Simulation summary

DFT-HSE06 run on oxygen vacancy near the interface between Al2O3 and As-terminated In0.5Ga0.5As(001), 3.6 Å into the amorphous Al2O3 from interface 2, the lower As-terminated (001) face of In0.5Ga0.5As against Al2O3, at a site bonded to 3 Al (remark: one site in one model; a metastable level; includes a wider rearrangement of the stack; not converged with the cell's size; this method missed its lab check) finished: thermodynamic charge transition level ε(+1/0) referenced to the In0.5Ga0.5As valence band maximum = 0.22 eV, E_CBM(In0.5Ga0.5As) − ε(+1/0) = 0.30 eV, +1/0 trap level above the valence band edge of amorphous Al2O3 = 3.94 eV, depth of the (+1/0) defect level below the conduction band edge of amorphous Al2O3 = 1.50 eV
DFT-r2SCAN run on interstitial H in the near-interface region of a pseudomorphic In0.5Ga0.5As/InP(001) heterostructure, 1.1 Å into the InP from interface 1, bonded to 1 P at charge +1, bonded to 2 In at charge -1 (remark: one site in one model; one charge is only metastable; the same calculation in HSE06 missed its lab check) finished: thermodynamic charge transition level ε(0/-1) referenced to the In0.5Ga0.5As valence band maximum = 0.28 eV